{"compound": "MnAsSe", "space_group": "P21/c", "method": "DFT-r2SCAN", "bulk modulus [GPa]": 68}
{"compound": "NaMnAsO4", "space_group": "Pnma", "method": "r2SCAN+U shifted to the HSE06 gap", "index of refraction along a at a wavelength of 589 nm": 1.76, "refractive index along the b axis at 589 nm": 1.74, "n (E ∥ c, λ = 589 nm)": 1.77}
{"compound": "GaAuV2", "space_group": "No. 129", "method": "DFT-r2SCAN", "electronic DOS at the Fermi energy [per eV per atom]": 0.76}
{"compound": "FeNiSr2O6", "space_group": "No. 225", "method": "r2SCAN+U", "principal EFG component V_zz at the Sr site [×10²¹ V/m²]": 0.00, "principal EFG component V_zz at the Ni site [×10²¹ V/m²]": 0.00, "principal EFG component V_zz at the Fe site [×10²¹ V/m²]": 0.00, "principal EFG component V_zz at the O site [×10²¹ V/m²]": 14.8, "η of the EFG at O": 0.00, "O quadrupolar coupling constant C_Q (absolute value) [MHz]": 9.15}
{"compound": "EuGe2VO7", "space_group": "No. 5", "method": "r2SCAN+U", "V quadrupolar coupling constant C_Q (absolute value) [MHz]": 6.03, "highest V NQR frequency [MHz]": 1.23}
{"compound": "InPt6Co", "space_group": "No. 123", "method": "DFT-r2SCAN", "volume per atom [Å^3/atom]": 15}
{"compound": "Cu3RhMg4", "space_group": "No. 123", "method": "DFT-r2SCAN", "4d-projected electron count per Rh site in the occupied bands": 9.0, "occupied Rh 4d band centre relative to E_F [eV]": -2.17, "3d-projected electron count per Cu site in the occupied bands": 9.9, "occupied Cu 3d band centre relative to E_F [eV]": -3.18}
{"compound": "Ga4NbTi2", "space_group": "No. 139", "method": "DFT-r2SCAN", "PDOS(E_F) of titanium 3d orbitals per eV per atom of Ti": 1.05, "PDOS(E_F) of niobium 4d orbitals per eV per atom of Nb": 0.68, "PDOS(E_F) of gallium 4s orbitals per eV per atom of Ga": 0.008, "PDOS(E_F) of gallium 4p orbitals per eV per atom of Ga": 0.11}